DFT results

## monoclinic hafnia (space group P2_1/c, No. 14), Si_Hf-F_O complex, charge 0, spin 1/2, on the O site with 3 Hf at a mean 2.08 Å, about C1 symmetry, nucleus: O with 3 Hf at 2.09 to 2.16 Å, 2.49 Å from the atom with the most spin
PBEsol on HSE06 geometries results
¹⁷O isotropic hyperfine coupling constant: -28.8 MHz
¹⁷O anisotropic HFCC A_aniso (A∥ = A_iso + 2A_aniso): -4.11 MHz
Voronoi atomic spin population ρ: 0.043 electrons

## non-crystalline In–Ga–Zn oxide with [In]:[Ga]:[Zn] = 3:2:1, O atom (bonded to 1 In, 1 Ga and 2 Zn at 1.87 to 2.16 Å), pristine structure from quench run 4
r2SCAN with semicore states results
remark: such values missed their lab check; a learned potential made the glass
C_Q (e²qQ/h) of ¹⁷O: 2.61 MHz

## SiH3SiH2 adsorbed on Si-terminated TaSi2(10-12) precovered with 17.7 Ta per nm², 1.53 nm² surface supercell
rev-vdW-DF2 results
remark: the surface itself rearranges; a bond is so stretched that an adsorbate may be little more than its pieces; the layer has a lower arrangement that the search missed
d_min(Si–Ta), adsorbate Si to surface Ta: 2.56 Å
d_min(H–Ta), adsorbate H to surface Ta: 1.89 Å
max. Si-H bond length (adsorbate): 1.78 Å

## aqueous reaction of HF2⁻ and NH4⁺ with Si(NH2)(OH)2-N(SiH3)2 (a model cluster for Si3N4) that breaks the Si–N bond, microsolvated by 3 additional H2O, c(preassociated etchant) = 1 mol/L, associative path
ωB97M-V/SMD//B3LYP-D4 results
remark: this method missed its lab check; probably overstates the barrier, as another protonated group would leave first; ωB97M-V's Si-N barriers are far below those from measured etch rates
gas-phase electronic contribution to the activation free energy at 25 °C: 16.4 kJ mol⁻¹
continuum solvation contribution to ΔG‡ at 25 °C: 19.7 kJ mol⁻¹
zero-point energy contribution to the Gibbs free energy of activation at 25 °C: -3.0 kJ mol⁻¹
thermal enthalpy contribution to the Gibbs free energy of activation at 25 °C: -1.4 kJ mol⁻¹
−TΔS contribution to ΔG‡ at 25 °C: 2.2 kJ mol⁻¹

## Au segregated at the Σ5 (210)[001] symmetric tilt grain boundary in bcc Mo, 0.89 nm² per solute atom
r2SCAN results
remark: only its sign was checked against measurements
Rice-Wang change in work of separation per solute atom, solute at its most stable site on either fracture surface (negative if embrittling): -1.26 eV
Δ(2γ_int), solute at its most stable site on either fracture surface: -0.23 J m-2

## reactant-side complex (gas-phase ligand exchange, SiF2(CH3)2 + Al(CH3)3 → SiF(CH3)3 + Al(CH3)2F), calculated as a singlet
ωB97X-D3(BJ) results
ΔS with respect to the free reactants at 298 K and 1 bar: -157.3 J/(mol K)
sum of Hirshfeld charges on the atoms of the first reactant: 0.22 e

## bare Ir(111) slab, Ta atom (in C8H24N4Ta; bonded to 4 N, and to 2 Ir of the surface) of the adsorbed product of the step Ta(NMe2)5 → Ta(NMe2)4* + NMe2*, 0.98 nm⁻² coverage
r2SCAN+rVV10 results
remark: the product may have lower forms
distance from Ta to its nearest bonded N neighbour: 2.02 Å
maximum bond distance r_max(Ta–N): 2.31 Å
minimum Ta–Ir bond distance to the substrate: 2.66 Å
Ta-Ir bond length to surface (max): 2.70 Å
z − z(top heavy atom of the adsorbate-free surface): 2.4 Å

## amorphous In-Zn oxide (In:Zn = 5:1), O atom (bonded to 4 In; 2.87 Å from the defect) at an O vacancy (charge 0; the missing O was bonded to 3 In; nearest metals In at 1.5 Å, In at 1.9 Å, In at 2.7 Å, In at 2.8 Å and Zn at 2.9 Å)
HSE06 on r2SCAN geometries results
remark: such values missed their lab check; a learned potential made the glass
C_Q (e²qQ/h) of ¹⁷O: 2.42 MHz

## HfSiO4 (space group I41/amd), B on Si's site next to N on O's site, charge +3, spin 1/2, about C1 symmetry, nucleus: O with 1 N at 1.17 Å and 2 Hf at 2.43 to 2.59 Å, 1.17 Å from the atom with the most spin
HSE06 results
¹⁷O isotropic hyperfine coupling constant: -11.4 MHz
¹⁷O anisotropic HFCC A_aniso (A∥ = A_iso + 2A_aniso): -45.2 MHz
CQ(¹⁷O): 7.49 MHz
η: 0.09
Voronoi atomic spin population ρ: 0.223 electrons
integrated s spin density inside the atomic PAW sphere: 0.002 electrons

## ScAl (space group Pm-3m, No. 221), Li impurity, chemical-potential range limited by precipitation of the pure elements or by vacancies forming spontaneously, without other compounds as competing phases
optB86b-vdW on r2SCAN geometries results
remark: the same calculation in r2SCAN missed its lab check; this route is in doubt
equilibrium activation energy Q for diffusion via Sc vacancies in the Sc-rich limit, measured from its lowest-energy site: 3.69 eV
Q (V_Al mechanism, equilibrium, Sc-rich, from the most stable site): 3.20 eV
Q (V_Sc mechanism, equilibrium, Al-rich, from the most stable site): 1.84 eV
equilibrium activation energy Q for diffusion via Al vacancies in the Al-rich limit, measured from its lowest-energy site: 5.16 eV

## hydroxylated α-phase Al2O3(0001) at 15.3 bridging OH per nm², reaction O-H* + (O)2SiH(NMe2)* → (O)3SiH* + HNMe2 (later ligand exchange; following O-H* + SiH(NMe2)3 → O-SiH(NMe2)2* + HNMe2 and then O-H* + O-SiH(NMe2)2* → (O)2SiH(NMe2)* + HNMe2; the grafted Si is bonded to two O of the surface), 1.37 nm² surface cell
r2SCAN+rVV10 results
remark: not checked against measurements
energy of reaction including desorption of the gaseous product: 0.52 eV

## gas-phase ligand exchange Ta((CH3)3CN)(N(CH3)2)3 + SiH2Cl2 → Ta((CH3)3CN)(N(CH3)2)2Cl + SiH2ClN(CH3)2
PW6B95-D3(BJ)//ωB97X-D3(BJ) results
remark: not checked against measurements
relative enthalpy ΔH of the singlet TS in step 1 of 2 at 298 K (separated reactants as zero): -23.6 kJ mol⁻¹